Simulation summary

Crystal  Symmetry  System  Theory  Average DOS within approximately ±0.2 eV of the Fermi level [states/eV per atom]  Strain energy per atom [meV per atom]  Average in-plane stress (σxx + σyy)/2 (tensile > 0) [GPa]
YGaSnSi  P4/mmm  +3% biaxial strain in the (110) plane  HISS  0.321  19.20  4.503